Computed values

Compound	System	Functional	Remark	Energy relative to AbC AbbA stacking [meV per unit cell]	Spacing of the atomic planes bounding the van der Waals gap [Å]	Electrostatic potential offset between vacuum plateaus (top minus bottom) [mV]	Interlayer shear mode (SM) frequency for rigid layers [cm-1]	Rigid-layer compressional mode frequency [cm-1]
bilayer of GaSe-type GaInS2 (S-In-Ga-S from the bottom) on ZrS2 in AbC BccB stacking	stacking order: bottom → top, anions: uppercase, in-plane lattices: strained to match	rev-vdW-DF2	not checked against measurements	14.21	3.042	365.9	13.5	33.7